Compound & Symmetry & Functional & Stiffness matrix element C33 [GPa] & Stiffness matrix element C44 [GPa] & Polycrystalline Poisson's ratio ν (Hill average) & Longitudinal wave velocity of the polycrystalline aggregate [km/s] & Speed of sound (shear waves, polycrystal) [km/s] & Debye temperature from elastic constants [K] \\
\hline
tetragonal CaPd5Se & P4/mmm & r²SCAN+rVV10 & 180.4 & 44.72 & 0.352 & 4.466 & 2.133 & 278.6 \\
Th2AlH4 & I4/mcm & DFT (r2SCAN) & 218.2 & 67.40 & 0.225 & 4.710 & 2.804 & 387.5 \\